intermetallic Ba3RuPd4Au4 (P2); PET-OMat-S (machine-learned potential); G_VRH 29.54 GPa; polycrystalline Young's modulus (Hill) 78.77 GPa; highest Γ-point phonon frequency of the simulation cell 174.2 1/cm; Hill-averaged Poisson ratio 0.334; longitudinal acoustic velocity (polycrystalline average) 3.304 km s⁻¹; transverse wave speed c_T in a polycrystalline solid 1.651 km s⁻¹
niobium sulfide NbS (P-3m1), carbon incorporated on the sulfur sublattice, substitution level 1/18; HSE06 hybrid DFT; substitution energy 1.65 eV